DFT results

* ZrWMoN2 (Cc, #9), neutral B at an interstitial site, 30-atom cell: DFT-r2SCAN electronic density of states near the Fermi level (within about 0.4 eV) 0.397 states/eV per atom
* TiV (P4/nmm, #129), Hf incorporated on the Ti sublattice, 1 in 16: DFT-r2SCAN lattice parameter a 3.072 Å, unit-cell parameter c 6.526 Å, average bond length at the dopant site (13 nearest neighbors) 2.946 Å, relative change in mean atomic volume 0.963 %
* MgSnSi2O6 (R3, #146), sheet, 2 layers: r2SCAN+rVV10 (remark: doubtful) harmonic average of the effective mass of holes over crystal directions 8.252 mₑ
* LaPdAgSn2 (P4/nmm, #129): BLYP electronic density of states near the Fermi level (within about 0.2 eV) 0.471 states/eV per atom
* ordered Ba0.8Sr0.2Te (R-3m, #166), neutral F at an interstitial site, 30-atom cell, from the pure elements: PET-MAD-S 1.6 (machine-learned potential) ΔE_f -3.9 eV
* HfTi4NbN6 (P4mm, #99), neutral Ti antisite on the Nb site, 48-atom cell: DFT-r2SCAN electronic density of states near the Fermi level (within about 0.4 eV) 0.409 states/eV per atom
* Sc3Si5 (P1, #1), neutral H at an interstitial site, 32-atom cell, Si-rich: DFT-HSE06 (remark: doubtful: it includes the strain energy of another functional's geometry) ΔE_f 0.3 eV
* YNbSi (P4/nmm, #129), (100) surface plane, 11.9 Å film: DFT (LDA) work function Φ 3.8 eV
* Ni15In4Sn (P4/mmm, #123): DFT-PBEsol C13 152.1 GPa, C33 237.9 GPa, C44 108.2 GPa, maximum local spin moment 0.253 Bohr magnetons, Poisson's ratio (Voigt–Reuss–Hill average) 0.319
* AgAl (C2/m, #12), neutral O at an interstitial site, 24-atom cell, Ag-rich: MACE-MPA-0 (machine-learned potential) ΔE_f -4.3 eV
* Cd3S2Te (C2/c, #15): MS0 (remark: doubtful: it includes the strain energy of another functional's geometry) formation enthalpy -0.4 eV/atom
* CoZnSn, (100) film, about 10 Å thick (on the ordered crystal's own axes), with Mn for the outermost Co: DFT-PBEsol average nearest-neighbor distance ⟨d_NN⟩ 2.470 Å, z_max − z_min of the atomic positions 8.887 Å, shortest interatomic distance between a substituted site and the remainder of the film 2.449 Å
* InAlO3 (R3c, #161), (11-20) surface plane, 7.7 Å film: SevenNet-l3i5 (machine-learned potential) surface energy 1.2 J m⁻²
* Co2Cu5 (R-3m, #166), Ga incorporated on the Co sublattice, 25% Ga: DFT-r2SCAN lattice parameter a 2.543 Å, unit-cell parameter c 43.29 Å, average bond length at the dopant site (12 nearest neighbors) 2.569 Å, relative change in mean atomic volume 2.801 %
* CuTiGe (I4/mmm, #139), Al incorporated on the Ge sublattice, 1 in 18: DFT-r2SCAN electronic density of states near the Fermi level (within about 0.4 eV) 0.424 states/eV per atom
* RhCu2In (P4/mmm, #123), Ge incorporated on the In sublattice, 1 in 8: DFT-HSE06 ΔE_sub 0.0 eV